Compound  Case  Theory  Remark  Result
reaction Ir(Me-amd)* → Ir* + Me-amd* on Si-terminated IrSi(011) (axes b < a < c)  Me-amd: N,N'-dimethylacetamidinate  harmonic transition-state theory on RPBE//rev-vdW-DF2  -  log10 of the forward rate constant in s⁻¹ (200 °C) 2.2; log10 of the forward rate constant in s⁻¹ (300 °C) 4.0; log10 of the forward rate constant in s⁻¹ (400 °C) 5.3; log10 of the backward rate constant in s⁻¹ (300 °C, per site at unit coverages) 6.0
Lu/Nb co-substituted Pca2₁ HfO2 (Lu on 6.25% of cation sites, Nb on 6.25% of cation sites)  stress-free boundary conditions, one quasirandom Hf28Lu2Nb2O64 simulation cell, whole-cell polarization switching that swaps polar and spacer layers  DFT (LDA)  the same calculation in r2SCAN+rVV10 missed its lab check; another path to the same state is lower; real films switch at far lower fields  intrinsic coercive field from the path's steepest slope (forward) 19.8 MV/cm; intrinsic coercive field from the path's steepest slope (backward) 19.5 MV/cm
an extra Li atom in organosilicate glass (SiCOH) with one methyl group to three Si  charge +1, mean over cells  DFT-r2SCAN  not checked against measurements; the glass is a bond-switching model  barrier to migrate 10 Å from its lowest site 0.74 eV
oxygen vacancy in amorphous indium–zinc oxide (In:Zn atomic ratio 1:5)  -  HSE06 (relaxed in HSE06)  a learned potential made the glass; probably too shallow; leaves out levels buried in the valence band; some of its traps are shallow in r2SCAN, and may ionise in a larger cell  standard deviation over sites of the filled Kohn-Sham defect level (charge 0) 0.31 eV